Calculated properties

compound	space group	theory	lattice constant a [Å]	lattice parameter b [Å]	c [Å]	D_calc [g/cm³]	⟨d_NN⟩ [Å]	β (conventional cell) [deg]
monoclinic AgCa2Se4Y	#10	HSE06	7.151	4.166	7.169	4.886	2.898	109.4